Simulation summary

amorphous InGaZnO<sub>4</sub> (a-InGaZnO<sub>4</sub>), O atom (bonded to 2 In and 2 Ga; to 2 In and 1 Ga without the defect; 3.55 Å from the defect) at interstitial H (charge +1; as a hydroxyl; nearest metals Ga at 2.5 Å, In at 2.7 Å, In at 2.8 Å, Ga at 3.1 Å and In at 3.1 Å) by DFT (r2SCAN) (remark: such values missed their lab check; a learned potential made the glass) → ¹⁷O quadrupole coupling C_Q (eQV_zz/h) 3.86 MHz, electric-field-gradient (EFG) asymmetry η 0.28